Mo(PF3)6* on Mo(110) by r²SCAN+rVV10//rev-vdW-DF2 (remark: the same calculation in rev-vdW-DF2 missed its lab check on binding energies) → harmonic-oscillator adsorption free energy at 10 Pa, 200 °C 0.79 eV, harmonic-oscillator adsorption free energy at 10 Pa, 300 °C 1.08 eV, harmonic-oscillator adsorption free energy at 10 Pa, 400 °C 1.37 eV
W(CH3)6* on Si-terminated t-WSi2(112) by r²SCAN+rVV10//rev-vdW-DF2 (remark: the same calculation in rev-vdW-DF2 missed its lab check on binding energies) → harmonic-oscillator adsorption free energy at 10 Pa, 200 °C 0.66 eV, harmonic-oscillator adsorption free energy at 10 Pa, 300 °C 0.91 eV, harmonic-oscillator adsorption free energy at 10 Pa, 400 °C 1.16 eV
SiI3N(CH3)2 adsorbed on Mo/Si-terminated tetragonal MoSi2(110) by RPBE//rev-vdW-DF2 (remark: the same calculation in rev-vdW-DF2 missed its lab check on binding energies) → harmonic-oscillator adsorption free energy at 10 Pa, 200 °C 0.38 eV, harmonic-oscillator adsorption free energy at 10 Pa, 300 °C 0.67 eV, harmonic-oscillator adsorption free energy at 10 Pa, 400 °C 0.95 eV
HI adsorbed on Co/Si-terminated CoSi2(110) by r²SCAN+rVV10//rev-vdW-DF2 (remark: the same calculation in rev-vdW-DF2 missed its lab check on binding energies; some starts fell apart, so it may be short-lived) → harmonic-oscillator adsorption free energy at 10 Pa, 200 °C 0.48 eV, harmonic-oscillator adsorption free energy at 10 Pa, 300 °C 0.69 eV, harmonic-oscillator adsorption free energy at 10 Pa, 400 °C 0.90 eV
Al(CH3CH(CH2)CH3)F2/RhAl(110) (Al/Rh-terminated) by optB88-vdW//rev-vdW-DF2 (remark: the same calculation in rev-vdW-DF2 missed its lab check on binding energies) → harmonic-oscillator adsorption free energy at 10 Pa, 200 °C -0.72 eV, harmonic-oscillator adsorption free energy at 10 Pa, 300 °C -0.43 eV, harmonic-oscillator adsorption free energy at 10 Pa, 400 °C -0.15 eV
Si-terminated IrSi(011) slab (axes b < a < c) carrying adsorbed CHCCCH by RPBE//rev-vdW-DF2 (remark: the same calculation in rev-vdW-DF2 missed its lab check on binding energies) → harmonic-oscillator adsorption free energy at 10 Pa, 200 °C -0.59 eV, harmonic-oscillator adsorption free energy at 10 Pa, 300 °C -0.29 eV, harmonic-oscillator adsorption free energy at 10 Pa, 400 °C 0.00 eV
AlH2(acac) adsorbed on Al-terminated θ-CuAl2(001), acac: acetylacetonate by rev-vdW-DF2 (remark: this method missed its lab check on binding energies; the surface itself rearranges) → harmonic-oscillator adsorption free energy at 10 Pa, 200 °C -0.69 eV, harmonic-oscillator adsorption free energy at 10 Pa, 300 °C -0.37 eV, harmonic-oscillator adsorption free energy at 10 Pa, 400 °C -0.05 eV
SiBr2I2/HfSi(210) (Si termination, lattice parameters b < c < a) by optB88-vdW//rev-vdW-DF2 (remark: the same calculation in rev-vdW-DF2 missed its lab check on binding energies; an adsorbate has partly split; some starts fell apart, so it may be short-lived) → harmonic-oscillator adsorption free energy at 10 Pa, 200 °C -2.02 eV, harmonic-oscillator adsorption free energy at 10 Pa, 300 °C -1.77 eV, harmonic-oscillator adsorption free energy at 10 Pa, 400 °C -1.51 eV